Simulation summary

nickel impurity at the (11-24)[1-100] symmetric tilt boundary in hexagonal close-packed ruthenium, one solute atom per 0.65 nm² | r²SCAN (remark: not checked against measurements; the host has moments that may be an artifact) | E_seg^FS (substitutional site in bulk Ru → most stable site on either fracture surface, negative = bound): -0.90 eV